At the HSE level, EuB4O7 (space group Pmn21) shows a calculated direct gap E_g^dir of 4.83 eV. According to r²SCAN, Al2O3 (space group #58) has a calculated direct gap E_g^dir of 4.12 eV. Experiment gives Al2O3 (sapphire, R-3c) a band gap of 9.0 eV (300 K). According to r²SCAN+rVV10, LuBr3 (space group C2/m) has a calculated direct gap E_g^dir of 4.31 eV. According to HSE, NiZnPb2O6 (space group #146) has a calculated direct gap E_g^dir of 0.85 eV. At the HSE level, PbReO4F (space group C2/m) shows a calculated direct gap E_g^dir of 4.49 eV, a calculated E_g^SOC of 4.16 eV and a calculated smallest direct gap including spin–orbit coupling (SOC) of 4.37 eV. At the HSE level, OsBa2O6 (space group #225) shows a calculated direct gap E_g^dir of 2.28 eV, a calculated E_g^SOC of 2.20 eV and a calculated smallest direct gap including spin–orbit coupling (SOC) of 2.25 eV. According to HSE, YBeF5 (space group C2/c) has a calculated direct gap E_g^dir of 9.88 eV and a calculated E_g^SOC of 9.84 eV. At the HSE level, PbK (space group #142) shows a calculated direct gap E_g^dir of 0.99 eV, a calculated E_g^SOC of 0.76 eV and a calculated smallest direct gap including spin–orbit coupling (SOC) of 0.89 eV. According to HSE, CuMg3Cl8 (space group C2/m) has a calculated direct gap E_g^dir of 2.78 eV. At the HSE level, CrLiO3F (space group #12) shows a calculated direct gap E_g^dir of 4.28 eV and a calculated E_g^SOC of 4.25 eV. At the HSE level, MoCeO4Cl (space group #14) shows a calculated direct gap E_g^dir of 2.70 eV. According to HSE, InK2Rb3Br6 (space group #12) has a calculated direct gap E_g^dir of 4.02 eV and a calculated E_g^SOC of 3.94 eV. At the HSE level, Cs2PbN2O6Cl2 (space group #141) shows a calculated direct gap E_g^dir of 3.84 eV, a calculated E_g^SOC of 3.00 eV and a calculated smallest direct gap including spin–orbit coupling (SOC) of 3.00 eV. According to HSE, C9H10O2 (space group #4) has a calculated direct gap E_g^dir of 5.09 eV and a calculated E_g^SOC of 5.09 eV. At the HSE level, MnK3Cl7 (space group #127) shows a calculated direct gap E_g^dir of 2.11 eV. At the HSE level, HfAg3CsS4 (space group #215) shows a calculated direct gap E_g^dir of 3.23 eV, a calculated E_g^SOC of 2.33 eV and a calculated smallest direct gap including spin–orbit coupling (SOC) of 3.17 eV. At the r²SCAN+rVV10 level, C12H44Cl6N6O4 (space group P-1) shows a calculated direct gap E_g^dir of 5.86 eV. According to HSE, ScSe2Br2 (space group #2) has a calculated direct gap E_g^dir of 2.06 eV and a calculated E_g^SOC of 1.88 eV. At the HSE level, C9H10N4O3 (space group #2) shows a calculated direct gap E_g^dir of 3.98 eV and a calculated E_g^SOC of 3.90 eV. According to r²SCAN, Li2CuN (space group Pnma) has a calculated direct gap E_g^dir of 0.46 eV. At the HSE level, C14H14O4 (space group #2) shows a calculated direct gap E_g^dir of 3.56 eV and a calculated E_g^SOC of 3.48 eV. According to HSE, C10H10O6 (space group #2) has a calculated direct gap E_g^dir of 4.49 eV and a calculated E_g^SOC of 4.45 eV. At the HSE level, Ag3OsBr2F6 (space group C2/m) shows a calculated direct gap E_g^dir of 2.00 eV. At the r²SCAN+rVV10 level, NpTl2I2Br4 (space group #12) shows a calculated direct gap E_g^dir of 1.51 eV and a calculated E_g^SOC of 1.39 eV. According to HSE, ordered MgTe0.5Se0.5 (space group #166) has a calculated direct gap E_g^dir of 2.10 eV, a calculated E_g^SOC of 0.86 eV and a calculated smallest direct gap including spin–orbit coupling (SOC) of 1.85 eV. According to HSE, K4OIBr (space group I4mm) has a calculated direct gap E_g^dir of 2.37 eV, a calculated E_g^SOC of 2.36 eV and a calculated smallest direct gap including spin–orbit coupling (SOC) of 2.36 eV. According to r²SCAN+U, CrSrF5 (space group #14) has a calculated direct gap E_g^dir of 3.33 eV. According to HSE, Na2LiAsBr6 (space group R3) has a calculated direct gap E_g^dir of 4.08 eV, a calculated E_g^SOC of 3.90 eV and a calculated smallest direct gap including spin–orbit coupling (SOC) of 3.98 eV. At the HSE level, C7H20ClO2PSi2 (space group #2) shows a calculated direct gap E_g^dir of 7.13 eV and a calculated E_g^SOC of 7.13 eV. At the HSE level, Ce2NSBr2 (space group #26) shows a calculated direct gap E_g^dir of 1.97 eV. According to r²SCAN, NaBrF4 (space group #140) has a calculated direct gap E_g^dir of 3.55 eV. At the HSE level, TiRbSe3 (space group #2) shows a calculated direct gap E_g^dir of 1.48 eV and a calculated E_g^SOC of 1.41 eV.